Computed values

crystal & space group & system & theory & remark & result & expt. \\
\hline
hexagonal Cu2 Te1 Y2 & P-6m2 & - & r²SCAN & - & electronic DOS in a window of about ±0.2 eV centered on the Fermi energy 0.602 states/eV per atom & - \\
tetragonal Ca4 Ga1 Sb1 & P4/mmm & - & PBEsol+SOC & - & electronic DOS in a window of about ±0.2 eV centered on the Fermi energy 0.424 states/eV per atom & - \\
rhombohedral C4 Nb2 Ta1 V1 & R-3m & - & DFT-LDA & - & electronic DOS in a window of about ±0.2 eV centered on the Fermi energy 0.425 states/eV per atom & - \\
Ni3Pb & Pm-3m & - & GGA-PBEsol & - & electronic DOS in a window of about ±0.2 eV centered on the Fermi energy 0.715 states/eV per atom; mean magnitude of the group velocity on the Fermi surface 1.355 10⁵ m/s & - \\
orthorhombic As2 La3 O1 & Immm & - & HISS & - & electronic DOS in a window of about ±0.2 eV centered on the Fermi energy 0.246 states/eV per atom & - \\
hexagonal C4 V3 W1 & P-6m2 & - & HSE & - & electronic DOS in a window of about ±0.2 eV centered on the Fermi energy 0.488 states/eV per atom & - \\
cubic Ag1 Ca1 Mg1 Y1 & F-43m & +1.2% [110] uniaxial strain & r²SCAN & - & electronic DOS in a window of about ±0.2 eV centered on the Fermi energy 0.742 states/eV per atom; mean magnitude of the group velocity on the Fermi surface 4.513 10⁵ m/s; total energy per atom referenced to zero strain 0.648 meV per atom; uniaxial stress (tension positive) 0.653 GPa & - \\
rhombohedral C5 Mo2 Si3 & R3m & -0.5% [0001] uniaxial strain & r²SCAN & - & electronic DOS in a window of about ±0.2 eV centered on the Fermi energy 0.303 states/eV per atom; total energy per atom referenced to zero strain 0.389 meV per atom; uniaxial stress (tension positive) -2.153 GPa & - \\
tetragonal Nb1 Pd3 W2 & P4/mmm & - & r2SCAN+SOC & - & electronic DOS in a window of about ±0.2 eV centered on the Fermi energy 0.622 states/eV per atom & - \\
BaSrCu2Ga2 & P-3m1 & on the lattice of BaSrPd2Ga2 & GGA-PBEsol & - & electronic DOS in a window of about ±0.2 eV centered on the Fermi energy 0.878 states/eV per atom; directionally averaged bare plasma frequency 4.621 eV; ħω_p,ab 5.158 eV; mean ρ0 × λ over crystal directions 13.14 10⁻¹⁶ Ω m²; ρλ perpendicular to the c-axis 10.85 10⁻¹⁶ Ω m²; ρ0 × λ (∥ c) 22.77 10⁻¹⁶ Ω m² & - \\
tetragonal Pt1 Ta1 & P4/nmm & +3% (100) biaxial strain, out-of-plane dimension fixed & r²SCAN & - & electronic DOS in a window of about ±0.2 eV centered on the Fermi energy 0.441 states/eV per atom; mean magnitude of the group velocity on the Fermi surface 5.945 10⁵ m/s; total energy per atom referenced to zero strain 45.60 meV per atom; avg. in-plane stress (+ = tension) 13.48 GPa & - \\
eta-AuSn4 & Ccce & +0.8% [001] uniaxial strain & HSE12+SOC & - & electronic DOS in a window of about ±0.2 eV centered on the Fermi energy 0.369 states/eV per atom; total energy per atom referenced to zero strain 0.353 meV per atom; uniaxial stress (tension positive) 0.616 GPa & - \\
rhombohedral Ge4 Pb3 Si1 & R3m & - & vdW-DF-cx & - & electronic DOS in a window of about ±0.2 eV centered on the Fermi energy 0.303 states/eV per atom & - \\
tetragonal Cr1 Ti4 & I4/m & - & vdW-DF-C09 & - & electronic DOS in a window of about ±0.2 eV centered on the Fermi energy 1.396 states/eV per atom & - \\
La2Rh3Ge & R-3m & - & r2SCAN+SOC & - & electronic DOS in a window of about ±0.2 eV centered on the Fermi energy 0.474 states/eV per atom & - \\
Ni4AgSb & C2/m & - & DFT-LDA & - & electronic DOS in a window of about ±0.2 eV centered on the Fermi energy 0.835 states/eV per atom & - \\
trigonal Al3 As1 Bi3 Ga1 & P3m1 & in the unit cell of GaAl3AsSb3 & GGA-PBEsol & - & electronic DOS in a window of about ±0.2 eV centered on the Fermi energy 0.071 states/eV per atom & - \\
Ag2LaSi2 & P4/mmm & - & LAK & - & electronic DOS in a window of about ±0.2 eV centered on the Fermi energy 0.402 states/eV per atom & - \\
rhombohedral TiN (titanium(III) nitride) & R3m & - & r²SCAN & - & electronic DOS in a window of about ±0.2 eV centered on the Fermi energy 0.188 states/eV per atom; mean magnitude of the group velocity on the Fermi surface 2.669 10⁵ m/s; directionally averaged bare plasma frequency 1.756 eV; ħω_p,ab 1.852 eV; intraband plasma frequency ωp (E ∥ c) 1.547 eV; mean ρ0 × λ over crystal directions 43.01 10⁻¹⁶ Ω m² & TiN (Fm-3m): plasma energy 7 eV \\
tetragonal Ag1 La1 Mg1 Si2 & I-4m2 & - & r2SCAN+rVV10 & - & electronic DOS in a window of about ±0.2 eV centered on the Fermi energy 0.414 states/eV per atom & - \\
cubic perovskite BaMoO3 & Pm-3m & +1% [001] uniaxial strain & LAK & - & electronic DOS in a window of about ±0.2 eV centered on the Fermi energy 0.422 states/eV per atom; total energy per atom referenced to zero strain -0.258 meV per atom; uniaxial stress (tension positive) 0.729 GPa & - \\
tetragonal Ag1 Ba1 La1 O4 & I4mm & - & PBEsol+D3(BJ) & - & electronic DOS in a window of about ±0.2 eV centered on the Fermi energy 0.261 states/eV per atom & - \\
tetragonal Cu1 Pd4 & I4/mmm & - & WC & doubtful & electronic DOS in a window of about ±0.2 eV centered on the Fermi energy 1.761 states/eV per atom & - \\
YPd & Cmcm & - & optB88-vdW & - & electronic DOS in a window of about ±0.2 eV centered on the Fermi energy 0.678 states/eV per atom; mean magnitude of the group velocity on the Fermi surface 4.654 10⁵ m/s & - \\